| crystal | system | functional | remark | ΔE_seg (reference: same defect in bulk Si, < 0 favors segregation) [eV] |
|---|---|---|---|---|
| diffusion of the interstitial H along the Σ13 (510)[001] symmetric tilt grain boundary in diamond-cubic Si | charge 0 | HSE06 | not checked against measurements | -0.77 |